Computed values

Within HSE06, an oxygen monovacancy (V_O) in 3R-AgInO2 (remark: further charges may be stable) is found to have an ε(2+/1+) − Ev of 0.38 eV, an Ec − ε(2+/1+) of 1.24 eV, an ε(1+/0) − Ev of 0.93 eV and an Ec − ε(1+/0) of 0.69 eV.
Interstitial C next to interstitial H in C (Fd-3m) was studied in HSE06, where its ε(1+/0) − Ev equals 1.09 eV, its Ec − ε(1+/0) equals 4.22 eV, its ε(0/1-) − Ev equals 4.24 eV and its Ec − ε(0/1-) equals 1.06 eV.
The (001) surface of MnFeGe (Pmmn) (ending in Mn over Ge) was studied in r2SCAN, where its work function equals 3.86 eV.
Within r2SCAN, rhombohedral NaInO2(0001) (#166) (a half-occupied layer of Na termination above O) is found to have an occupied surface-state energy relative to the VBM of 0.13 eV and a direction-averaged surface stress (tensile positive) of -0.9 N/m.
The (110) surface of Ca2SiSe4 (Pnma) (ending in Se over Se) was studied in r2SCAN+rVV10, where its outward displacement of the outermost Se atoms relative to the slab centre equals -0.38 Å.
Within r2SCAN, monoclinic Sr2ZnAsN(100) (#11) (SrN termination above Sr, from the bulk band edges) is found to have a valence band maximum below the vacuum level of 2.23 eV.
A random alloy of GaAs0.511Sb0.489 (#216) was studied in r2SCAN+rVV10, where its mean nearest-neighbor Ga–Sb bond distance equals 2.62 Å and its mean nearest-neighbor Ga–As bond distance equals 2.48 Å.
Within r2SCAN, the (001) surface of Sr2CuGaO3S (P4/nmm) (ending in O over Sr, from the bulk band edges) is found to have a valence band maximum below the vacuum level of 2.75 eV.